DFT results

We ran r2SCAN on HSE06 geometries on F_O–N_O in cubic yttrium oxide (charge +1, spin 1/2, about C1 symmetry, nucleus: Y with 5 O at 2.21 to 2.32 Å and 1 N at 2.48 Å, 2.48 Å from the atom with the most spin) (remark: the isotropic part lacks core polarization) and found that its isotropic hyperfine constant a of yttrium-89 is -19.3 MHz and its axial component b of the ⁸⁹Y hyperfine tensor (where A∥ = a + 2b) is -7.20 MHz.